hybrid DFT (HSE06) run on NaAlH₄ (sodium alanate) in I4₁/a, #88 finished: E_form = -0.17 eV atom⁻¹; vs experimental value: formation enthalpy = -115.5 kJ/mol (298 K)
r2SCAN+rVV10 run on KNaC₆Cl in R3m, #160 finished: E_form = -0.50 eV atom⁻¹
r2SCAN+rVV10 run on CaPt₃O₆ in Cmmm, #65 finished: E_form = -1.28 eV atom⁻¹
DFT (r2SCAN) run on ScZr₂S₄ in P4/mmm, #123 finished: E_form = -1.86 eV atom⁻¹